Computed values

Formula; Symmetry; Case; Method; Remark; Isotropic hyperfine coupling constant of ¹⁷⁷Hf [MHz]; ¹⁷⁷Hf dipolar HFC A_dip (A∥ = A_iso + 2A_dip) [MHz]
monoclinic HfO2; P21/c; C on O's site next to La on Hf's site, charge 0, spin 1/2, on the O site with 4 Hf at a mean 2.20 Å, about C1 symmetry, nucleus: Hf with 6 O at 2.00 to 2.35 Å and 1 C at 2.13 Å, 2.13 Å from the atom with the most spin; PBEsol on HSE06 geometries; the isotropic part lacks core polarization; -13.0; 1.04